DFT results

## K3Mn2O4 (Fddd)
PBE+U results
net magnetic moment: 1.0 μB per atom

## O3SrTi (P4mm), constrained to the BaTiO3 lattice
PBE results
mean distance to the nearest neighbour: 2.054 Å
mean distance from the Sr site to its 12 nearest neighbours: 2.894 Å